cadmium(II) sulfide (space group P6_3mc), I1 stacking fault on (0001), in-plane biaxial strain of −2% (negative = compressive)
functional: r2SCAN meta-GGA
dilatation normal to the fault plane: 0.003 angstrom
electron potential-energy step across the fault, towards the cation face: -0.025 eV

gas-phase ion-pair formation e⁻ + InMe2(GeH3) → InMe(GeH3)⁺ + CH3⁻ + e⁻
functional: PBE0-D3(BJ)//ωB97X-D3(BJ)
remark: not checked against measurements
thermochemical onset at 0 K: 8.56 eV

an adlayer of acac on Mo(321), 1.11 nm² cell, acac: acetylacetonate
functional: rev-vdW-DF2
remark: not checked against measurements; at best metastable in rev-vdW-DF2; a forced packing, past saturation
Ē_f per adsorbate (θ = 5.4 nm⁻², zero of energy: CH4(g), H2O(g), H2(g)): 4.16 eV

amorphous InGaZnO4 (cooled at 3 K/ps), O vacancy holding one H (charge 0; as H on metal; the missing O was bonded to 3 In; nearest metals In at 2.1 Å, In at 2.1 Å, In at 2.2 Å, Zn at 2.9 Å and Ga at 3.5 Å)
functional: LAK on r2SCAN geometries
remark: not checked against measurements; a learned potential made the glass; it may ionize in a larger cell; this form is never the stable one in HSE06
overall ESR hyperfine broadening from In, Ga and H nuclei (standard deviation σ): 145.4 mT
standard deviation of the full EPR spectrum due to In, Ga and H hyperfine splittings excluding the largest-contributing nucleus: 96.4 mT
PR_spin (fraction of cell, ≈170 atoms): 0.092